DFT results

At the r2SCAN+rVV10 level, I6 Pb1 Th1 (P$\bar{3}$1c) (evaluated at temperature T = 300 K) shows a median phonon mean free path for heat conduction of 7.6 nm, a κ-weighted median phonon speed of 0.99 km s⁻¹ and a τ$_{median}$ of heat-conducting phonons of 7.8 ps.
At the r2SCAN+rVV10 and HSE06 level, C$_{18}$H$_{20}$MnN$_{4}$O$_{8}$ (P$\bar{1}$) shows a frequency ω of the strongest infrared-active mode of 2209 cm-1, an integrated intensity of the strongest infrared absorption band of 3544 km/mol, a total infrared absorption intensity of 18601 km/mol and a max. polar LO freq. of 3423 cm-1.
At the r2SCAN + SOC level, holes in LiHgPO4 (P-421m) shows an absolute Seebeck coefficient S(T = 600 K) at doping level N = 1e+18 cm⁻³ of 785 μV/K, an absolute Seebeck coefficient S(T = 600 K) at doping level N = 1e+19 cm⁻³ of 586 μV/K, an absolute Seebeck coefficient S(T = 600 K) at doping level N = 1e+20 cm⁻³ of 388 μV/K and an absolute Seebeck coefficient S(T = 600 K) at doping level N = 1e+21 cm⁻³ of 192 μV/K.
At the r2SCAN meta-GGA level, Ir2 Si1 (Pnma) shows an rms electron speed at E$_{F}$ of 0.35 ×10⁶ m/s, a ħω_ln of 15 meV, a root-mean-square phonon energy ħω_2 weighted by electron–phonon coupling of 19 meV, an EPC constant λ × second moment of the phonon energy ⟨ω²⟩ of 170 meV², a λ-weighted median phonon energy of 14 meV and a highest phonon energy ħω_max of 50 meV.
At the r2SCAN + SOC level, holes in KMgP3O9 (P-6c2) shows a highest power factor normalised by the relaxation time at 300 K of 12 ×10¹⁰ W/(m K² s), a highest power factor normalised by the relaxation time at 600 K of 19 ×10¹⁰ W/(m K² s) and a highest power factor normalised by the relaxation time at 900 K of 22 ×10¹⁰ W/(m K² s).
At the r2SCAN+rVV10 level, C7H7CoNO6 (C2/c) shows a centroid of the N-projected phonon DOS of 732 cm-1, a centroid of the H-projected phonon DOS of 1705 cm-1, a centroid of the Co-projected phonon DOS of 191 cm-1, a centroid of the C-projected phonon DOS of 910 cm-1 and a centroid of the O-projected phonon DOS of 467 cm-1.
At the r2SCAN+U level, Ba3 La1 Mn2 O8 (Amm2) (remark: has imaginary modes; may be too low, without LO-TO splitting) shows an ω$_{max}$ of 567 cm-1.
According to HSE06 + SOC, holes in BaMg2O3 (Immm) has an absolute Seebeck coefficient S(T = 600 K) at doping level N = 1e+18 cm⁻³ of 670 μV/K, an absolute Seebeck coefficient S(T = 600 K) at doping level N = 1e+19 cm⁻³ of 473 μV/K, an absolute Seebeck coefficient S(T = 600 K) at doping level N = 1e+20 cm⁻³ of 290 μV/K and an absolute Seebeck coefficient S(T = 600 K) at doping level N = 1e+21 cm⁻³ of 174 μV/K.